First-principles data

| compound | symmetry | case | functional | remark | result | lab value |
|---|---|---|---|---|---|---|
| CsCuSe4 | P212121 | - | r²SCAN+rVV10 shifted to the HSE06 gap | - | direct absorption at 589 nm 15 per μm | - |
| CoIr₃ | #187 | - | r²SCAN+SOC | - | magnetic anisotropy constant 3.13 MJ/m³; magnetic anisotropy energy 1.1 meV per magnetic atom | - |
| Y₂RhIr₃Ga₄ | #115 | - | DFT (r2SCAN) | - | field gradient Vzz (Y) -1.28 ×10²¹ V/m² | - |
| AuAlTe | C2/m | 197Au Mössbauer spectrum | r²SCAN+rVV10 | - | quadrupole splitting (Au) 4.49 mm/s; field gradient Vzz (Au) 42.3 ×10²¹ V/m²; field gradient's asymmetry (Au) 0.10 | - |
| Co₅Pd | #12 | - | r²SCAN+SOC | - | orbital moments (spins along [1 0 0.21], Pd) 0.028 μB; orbital moments (spins along [0.22 0 1], Pd) 0.025 μB | - |
| Ag₂CuAsO₄ | #1 | - | DFT (r2SCAN) | - | rms displacement along one axis at 298 K (Ag) 0.139 Å; rms displacement along one axis at 298 K (Cu) 0.111 Å; rms displacement along one axis at 298 K (As) 0.093 Å; rms displacement along one axis at 298 K (O) 0.126 Å | - |
| BaPd(PO₄)₂ | #12 | absolute temperature 300 K | DFT (r2SCAN) | - | lattice thermal conductivity (a) 2.4 W/(m K); lattice thermal conductivity (b) 4.0 W/(m K); lattice thermal conductivity (c) 2.0 W/(m K) | - |
| KCu₂Cl₄ | #70 | - | DFT (r2SCAN) | - | spin wave stiffness 197 meV Å²; exchange stiffness 0.48 pJ/m | - |
| MnN₂S₂ | #2 | - | r²SCAN+SOC | - | magnetic anisotropy constant 0.065 MJ/m³; magnetic anisotropy energy 0.038 meV per magnetic atom | - |
| LaZn2PN4 | I-42m | - | DFT (r2SCAN) | - | rms displacement along one axis at 298 K (La) 0.069 Å; rms displacement along one axis at 298 K (Zn) 0.073 Å; rms displacement along one axis at 298 K (P) 0.055 Å; rms displacement along one axis at 298 K (N) 0.072 Å | - |
| GeSi₂O₆ | #15 | Cl-on-O substitution (Cl_O), at (0.11, 0.12, 0.55), Wyckoff 8f | r²SCAN with HSE06 band edges | - | classical barrier to nonradiative capture (hole capture at charge 0) 0.28 eV | - |
| I4̄2d CuAlSe₂ (101) on top of I4̄2d MgGeP₂ (101), lattice match 2 | - | - | r²SCAN+rVV10 with HSE06 band edges | this method missed its lab check | valence offset (film less substrate) -0.05 eV; conduction offset (film less substrate) 0.18 eV | - |
| AgGaTe₂ | #160 | - | r²SCAN+rVV10 | - | rms displacement along one axis at 298 K (Ag) 0.212 Å; rms displacement along one axis at 298 K (Ga) 0.137 Å; rms displacement along one axis at 298 K (Te) 0.154 Å | - |
| Li₂CoFeO₄ | #74 | - | r²SCAN+U | - | electron effective mass 2.30 electron masses | - |
| MnPd₆Ge | #123 | - | r²SCAN+SOC | - | orbital moments (spins along c, Mn) 0.013 μB; orbital moments (spins along [110], Mn) 0.015 μB | - |
| bcc Rb | - | - | DFT-LDA | from a calculation that gave no moduli | elastic constant C11 3.9 GPa; elastic constant C12 3.4 GPa; elastic constant C13 3.4 GPa; elastic constant C33 3.9 GPa; elastic constant C44 2.4 GPa; elastic constant C66 2.4 GPa | C11 = 2.96 GPa (bcc), C12 = 2.44 GPa (bcc), C44 = 1.71 GPa (cubic, single crystal, 170 K) |